Simulation summary

Within WC, a (111) slab of L12 TiPd3 (No. 221) (t_film = 8.9 Å) (remark: doubtful: it includes the strain energy of another functional's geometry) is found to have a specific surface energy of 1.86 J/m2. The point defect Cl_S (site 3 of 4) in VW2NbS8 (vanadium tungsten niobium sulfide) (No. 25) (1 out of 16) was studied in PBE+D3(BJ), where its lattice parameter a equals 3.181 Å, its cell length b equals 11.81 Å, its cell length c equals 5.509 Å, its mean distance between the dopant and its 3 nearest neighbours equals 2.471 Å and its per-atom volume change ΔV/V_0 equals -1.467 %. Within PBEsol, the point defect V_Ga× (site 5 of 5) in Al1 Ga5 N3 P3 (No. 156) (supercell size: 48 atoms) (remark: doubtful: the result may have an error that comes from the set-up or the analysis) is found to have an avg. 1NN radial relaxation around the defect (+ outward, − inward) of 0.277 Å. Within HSE06@PBE, a (101) slab of bismuth oxyselenide (Bi2O2Se) (No. 139) (t_film = 11.2 Å) is found to have an electron affinity of 3.09 eV. vacancy-ordered double perovskite Rb2SnCl6 (Fm-3m) was studied in PBEsol, where its mean electronic dielectric constant ε_∞ equals 2.964, its static refractive index n(0) averaged over directions equals 1.722 and its signed birefringence (n_ε − n_ω) equals 0.000. In experiments on it, the refractive index is 1.658 (at 589 nm). CdMg3SeTe2S (Pmm2) was studied in LDA, where its bulk modulus B_0 equals 47 GPa. The point defect V_Hg× in Cd3 Hg1 S3 Se1 (No. 156) (supercell size: 32 atoms) was studied in r²SCAN, where its avg. 1NN radial relaxation around the defect (+ outward, − inward) equals -0.145 Å and its largest displacement magnitude among host-lattice atoms equals 0.244 Å. W2Mo2Se5Te3 (P3m1) was studied in optB88-vdW, where its calculated energy of the lowest unoccupied state relative to the highest occupied state equals 0.124 eV.